DFT results

r2SCAN+rVV10 gives Hg8Bi (I4/mmm, #139) a formation energy per atom of 0.05 eV/atom.
r2SCAN, static, by perturbation theory gives CuAl3As2Te2 (P-4m2, #115) a maximum static SHG coefficient for parallel polarizations of 25.81 pm/V and a static powder d_eff of 18.89 pm/V.
r2SCAN meta-GGA predicts that Ca2LaGeN (P4/mmm, #123) has a mass per unit volume of 4.39 g/cm³, a decomposition energy ΔE_d (compound minus competing phases) of -26 meV/atom, a cohesive energy (E_coh) of 4.43 eV/atom and a density of states at the Fermi energy of 0.02 per eV per atom.
r2SCAN meta-GGA gives the (11-1) surface of η′-Cu6Sn5 a workfunction of 4.39 eV.